- bare Mo(110) slab, reaction Mo(NMe2)4 → Mo(NMe2)3* + NMe2* (Mo(NMe2)4 = tetrakis(dimethylamido)molybdenum) at a full inhibitor layer of acetic acid (bound by AcOH → C2H3O* + O* + ½ H2; 3.9 per nm²), 1.54 nm² cell, gas at 10 Pa: transition-state theory on r2SCAN+rVV10 (remark: not checked against measurements; from a constrained structure, not a true saddle; the adsorbed precursor is ionized, so this holds only at about one per cell; the inhibitors move aside, over an unknown barrier; the top may be a constrained point on the way into the layer; with estimated vibrations) log10 of the prefactor of the reaction from the adsorbed state in s⁻¹ at 250 °C 9.8, lg(k/s⁻¹) for the reaction starting from the adsorbed state, 250 °C -5.9
- dried amorphous SiO2, with strained, exposed Si and 1.4 free OH per nm², reaction Ru(tmm)(CO)3 → Ru(tmm)(CO)2* + CO (Ru(tmm)(CO)3 = tricarbonyl(trimethylenemethane)ruthenium) at a full inhibitor layer of aniline (bound by aniline → C6H6N* + H*; 1.4 per nm²), less one molecule per cell,, 1.45 nm² cell, gas at 10 Pa: transition-state theory on r2SCAN+rVV10 (remark: not checked against measurements; an unconfirmed saddle; one patch of a glass that a learned potential made; the slab has a lower form; with estimated vibrations) log10 of the prefactor of the reaction from the adsorbed state in s⁻¹ at 250 °C 12.6, lg(k/s⁻¹) for the reaction starting from the adsorbed state, 250 °C -4.3
- Cu2O(100) with 5.6 bridging OH/nm² (model of native copper oxide), reaction Hf(OiPr)4 → Hf(OiPr)3* + OiPr* (with further changes of bonds; Hf(OiPr)4 = tetraisopropoxohafnium), 1.43 nm² cell, gas at 10 Pa: transition-state theory on r2SCAN+rVV10 (remark: this method missed its lab check on sticking probabilities; a lower path may exist; crowded by its periodic images; includes a rearrangement of the surface; with estimated vibrations) log10 of the prefactor of the reaction from the adsorbed state in s⁻¹ at 250 °C 14.2, lg(k/s⁻¹) for the reaction starting from the adsorbed state, 250 °C 4.1
- OH-terminated amorphous Al2O3 (7.2 OH nm⁻²), reaction O-[C4H12NSi]* + AlMe3 → O-AlMe2* + [C4H12NSi]Me (AlMe3 = trimethylaluminium) at a full inhibitor layer of bis(dimethylamino)dimethylsilane (bound by SiMe2(NMe2)2 + H* → SiC4H12N* + C2H7N; 1.8 per nm²), 1.11 nm² cell, gas at 10 Pa: transition-state theory on r2SCAN+rVV10 (remark: not checked against measurements; from a constrained structure, not a true saddle; one patch of a glass that a learned potential made; the slab has a lower form; with estimated vibrations) log10 of the prefactor of the reaction from the adsorbed state in s⁻¹ at 250 °C 13.1, lg(k/s⁻¹) for the reaction starting from the adsorbed state, 250 °C -5.4
- non-crystalline Si3N4 with 4.3 surface NH2 and 4.3 surface NH per square nanometer, reaction Ru(tmm)(CO)3 → Ru(tmm)(CO)2* + CO (Ru(tmm)(CO)3 = tricarbonyl(trimethylenemethane)ruthenium) at a full inhibitor layer of 2,2,6,6-tetramethyl-3,5-heptanedione (enol) (bound by Hthd + NH2* → C11H19O2* + NH3; 1.7 per nm²), 1.16 nm² cell, gas at 10 Pa: transition-state theory on r2SCAN+rVV10 (remark: not checked against measurements; from a constrained structure, not a true saddle; its edge-sharing tetrahedra may be unusually reactive; one patch of a glass that a learned potential made; the slab has a lower form; with estimated vibrations) log10 of the prefactor of the reaction from the adsorbed state in s⁻¹ at 250 °C 13.5, lg(k/s⁻¹) for the reaction starting from the adsorbed state, 250 °C -35.6
- bare (100) face of TiN, reaction [C2H2N3]* + MoCl5 → Cl* + [C2H2N3]MoCl4* at a full inhibitor layer of 1,2,4-triazole (bound by triazole → C2H2N3* + ½ H2; 5.6 per nm²), 1.78 nm² cell, gas at 10 Pa: transition-state theory on r2SCAN+rVV10 (remark: not checked against measurements; from a constrained structure, not a true saddle; with estimated vibrations) log10 of the prefactor of the reaction from the adsorbed state in s⁻¹ at 400 °C 13.2, lg(k/s⁻¹) for the reaction starting from the adsorbed state, 400 °C -22.0
- Si(110), with one H on each top Si atom, reaction Si-H* + BCl3 → Si-BCl2* + HCl, 1.25 nm² cell, gas at 10 Pa: transition-state theory on r2SCAN+rVV10 (remark: this method missed its lab check on sticking probabilities; with estimated vibrations) log10 of the prefactor of the reaction from the adsorbed state in s⁻¹ at 250 °C 11.5, lg(k/s⁻¹) for the reaction starting from the adsorbed state, 250 °C -6.6
- OH-terminated amorphous TiO2 (4.1 OH nm⁻²), reaction [C5H13O2Si]* + Ru(tmm)(CO)3 → [C5H13O2Si]Ru(tmm)(CO)2* + CO (Ru(tmm)(CO)3 = tricarbonyl(trimethylenemethane)ruthenium) at a full inhibitor layer of trimethoxy(propyl)silane (bound by Si(nPr)(OMe)3 + H* → SiC5H13O2* + CH4O; 2.0 per nm²), less one molecule per cell,, 1.46 nm² cell, gas at 10 Pa: transition-state theory on r2SCAN+rVV10 (remark: not checked against measurements; one patch of a glass that a learned potential made; with estimated vibrations) log10 of the prefactor of the reaction from the adsorbed state in s⁻¹ at 250 °C 12.5, lg(k/s⁻¹) for the reaction starting from the adsorbed state, 250 °C -7.9
- amorphous HfO2 with 6.7 OH per nm², reaction [C4H9S]* + Hf(MeCp)2Me(OMe) → Me* + [C4H9S]Hf(MeCp)2(OMe) (Hf(MeCp)2Me(OMe) = methoxo(methyl)bis(methylcyclopentadienyl)hafnium) at a full inhibitor layer of butanethiol (bound by BuSH + OH* → C4H9S* + H2O; 3.3 per nm²), less one molecule per cell,, 1.19 nm² cell, gas at 10 Pa: transition-state theory on r2SCAN+rVV10 (remark: not checked against measurements; one patch of a glass that a learned potential made; with estimated vibrations) log10 of the prefactor of the reaction from the adsorbed state in s⁻¹ at 250 °C 10.4, lg(k/s⁻¹) for the reaction starting from the adsorbed state, 250 °C -2.9
- bare Ru(0001) slab, reaction Hf(NMe2)4 → Hf(NMe2)3* + NMe2* (Hf(NMe2)4 = tetrakis(dimethylamido)hafnium) at a full inhibitor layer of diethyl sulfide (bound by Et2S → C2H5S* + C2H5*; 2.5 per nm²), 1.57 nm² cell, gas at 10 Pa: transition-state theory on r2SCAN+rVV10 (remark: not checked against measurements; an unconfirmed saddle; the inhibitors move aside, over an unknown barrier; with estimated vibrations) log10 of the prefactor of the reaction from the adsorbed state in s⁻¹ at 250 °C 8.6, lg(k/s⁻¹) for the reaction starting from the adsorbed state, 250 °C -4.4
- bare Cu(111) slab, reaction HfCp(NMe2)3 → Hf(C5H5)(NMe2)2* + NMe2* (HfCp(NMe2)3 = (cyclopentadienyl)tris(dimethylamido)hafnium) at a full inhibitor layer of butylamine (bound by BuNH2 → C4H10N* + ½ H2; 6.1 per nm²), less one molecule per cell,, 1.48 nm² cell, gas at 10 Pa: transition-state theory on r2SCAN+rVV10 (remark: not checked against measurements; a surface atom is drawn up, over an unknown barrier; from a constrained structure, not a true saddle; its electronic state is in doubt; with estimated vibrations) log10 of the prefactor of the reaction from the adsorbed state in s⁻¹ at 250 °C 9.8, lg(k/s⁻¹) for the reaction starting from the adsorbed state, 250 °C -36.2
- amorphous Si2N2O functionalized with NH2 at 1.7/nm², OH at 3.4/nm² and NH at 3.4/nm², reaction O-H* + MoOCl4 → O-MoCl4(OH)*, 1.18 nm² cell, gas at 10 Pa: transition-state theory on r2SCAN+rVV10 (remark: this method missed its lab check on sticking probabilities; a higher saddle may lie on the way; its edge-sharing tetrahedra may be unusually reactive; one patch of a glass that a learned potential made; the slab has a lower form; with estimated vibrations) log10 of the prefactor of the reaction from the adsorbed state in s⁻¹ at 250 °C 11.6, lg(k/s⁻¹) for the reaction starting from the adsorbed state, 250 °C 5.5
- amorphous Ta2O5 with 4.7 OH per nm², reaction Ru(tmm)(CO)3 → Ru(tmm)(CO)2* + CO (Ru(tmm)(CO)3 = tricarbonyl(trimethylenemethane)ruthenium) at a full inhibitor layer of aniline (bound by aniline + OH* → C6H6N* + H2O; 3.9 per nm²), less one molecule per cell,, 1.27 nm² cell, gas at 10 Pa: transition-state theory on r2SCAN+rVV10 (remark: not checked against measurements; one patch of a glass that a learned potential made; the slab has a lower form; with estimated vibrations) log10 of the prefactor of the reaction from the adsorbed state in s⁻¹ at 250 °C 12.8, lg(k/s⁻¹) for the reaction starting from the adsorbed state, 250 °C -6.1
- (0001)-oriented 4H-SiC whose topmost Si atoms each carry one chemisorbed H, reaction Si-H* + MoO2Cl2 → Si-MoO2Cl* + HCl, 0.98 nm² cell, gas at 10 Pa: transition-state theory on r2SCAN+rVV10 (remark: this method missed its lab check on sticking probabilities; a lower path may exist; on the hexagonally stacked one of this polytype's two terraces; with estimated vibrations) log10 of the prefactor of the reaction from the adsorbed state in s⁻¹ at 250 °C 11.6, lg(k/s⁻¹) for the reaction starting from the adsorbed state, 250 °C -13.6
- bare W(110) slab, reaction MoCl5 → MoCl4* + Cl* at a full inhibitor layer of thiophene (bound by thiophene → C4H4S*; 2.7 per nm²), less one molecule per cell,, 1.48 nm² cell, gas at 10 Pa: transition-state theory on r2SCAN+rVV10 (remark: not checked against measurements; with estimated vibrations) log10 of the prefactor of the reaction from the adsorbed state in s⁻¹ at 400 °C 13.2, lg(k/s⁻¹) for the reaction starting from the adsorbed state, 400 °C 12.4
- hydroxylated m-ZrO2(-111) surface (4.5 bridging OH/nm²), reaction Mo(MeCp)(CO)2(NO) → Mo(MeCp)(CO)(NO)* + CO (Mo(MeCp)(CO)2(NO) = dicarbonyl(methylcyclopentadienyl)(nitrosyl)molybdenum), 1.33 nm² cell, gas at 10 Pa: transition-state theory on r2SCAN+rVV10 (remark: this method missed its lab check on sticking probabilities; a lower path may exist) log10 of the prefactor of the reaction from the adsorbed state in s⁻¹ at 250 °C 12.9, lg(k/s⁻¹) for the reaction starting from the adsorbed state, 250 °C 4.0
- bare C54 TiSi2(001) surface, reaction [C2H3O2]* + Hf(NMe2)4 → NMe2* + [C2H3O2]Hf(NMe2)3* (Hf(NMe2)4 = tetrakis(dimethylamido)hafnium) at a full inhibitor layer of acetic acid (bound by AcOH → C2H3O2* + H*; 3.2 per nm²), less one molecule per cell,, 1.57 nm² cell, gas at 10 Pa: transition-state theory on r2SCAN+rVV10 (remark: not checked against measurements; an unconfirmed saddle; the slab has a lower form; with estimated vibrations) log10 of the prefactor of the reaction from the adsorbed state in s⁻¹ at 250 °C 13.1, lg(k/s⁻¹) for the reaction starting from the adsorbed state, 250 °C -0.9